Computed values

Q: What does rMS-RPBEl give for In₅As₂Sb₃(010) surface (space group #44) (11.2 Å film)?
A: The calculated bandgap is 0.50 eV.
When bulk InAs0.4Sb0.6 (alloy, F-43m) is measured, the optical gap is 0.1 eV (298 K, approximate composition of gap minimum; may be raised by Moss-Burstein shift, optical absorption).